rev-vdW-DF2 predicts that InTe₂Y (R3̄m, rhombohedral) has a calculated density of 5.71 g cm⁻³ and an energy relative to the most stable decomposition products of -18 meV/atom.

DFT-HSE06 predicts that O₅Pb₂Te (C2/c, monoclinic) has a calculated band gap of 3.37 eV.